DFT results

4H-SiC [P63mc], Zn on Si's site, on the hexagonal site of Si, net spin 1 μB at charge -1 and 0 μB at charge -2 by DD-r²SCAN (remark: such values missed their lab check) → Franck–Condon relaxation energy in charge state -1 after a vertical transition from charge state -2 0.35 eV, electron–phonon coupling strength (Huang–Rhys factor) in charge state -1, from the geometry of charge state -2 6.6, ħω_eff, charge state q = -1, along the -1/-2 configuration coordinate 45 meV, Franck–Condon relaxation energy in charge state -2 after a vertical transition from charge state -1 0.43 eV, electron–phonon coupling strength (Huang–Rhys factor) in charge state -2, from the geometry of charge state -1 7.2, ħω_eff, charge state q = -2, along the -1/-2 configuration coordinate 53 meV
monoclinic hafnium oxide [P2₁/c], Si_Hf-Si_Hf complex, net spin moment: 0 μB for charge -2, 1 μB for charge -3, metastable defect configuration for charge -2 by HSE (remark: a lower electronic state was found; one charge is never the lowest (negative U); the pair isn't bound at some charges; from an extrapolated curve; such values missed their lab check) → Franck–Condon relaxation energy in charge state -3 after a vertical transition from charge state -2 1.90 eV
α-Al2O3 [R-3c], C on Al's site, net spin 1 μB at charge 0 and 0 μB at charge -1 by r²SCAN (remark: it has rearranged away from the named sites; such values missed their lab check) → Franck–Condon relaxation energy in charge state 0 after a vertical transition from charge state -1 2.68 eV, electron–phonon coupling strength (Huang–Rhys factor) in charge state 0, from the geometry of charge state -1 47, ħω_eff, charge state q = 0, along the 0/-1 configuration coordinate 53 meV, Franck–Condon relaxation energy in charge state -1 after a vertical transition from charge state 0 2.65 eV, electron–phonon coupling strength (Huang–Rhys factor) in charge state -1, from the geometry of charge state 0 36, ħω_eff, charge state q = -1, along the 0/-1 configuration coordinate 70 meV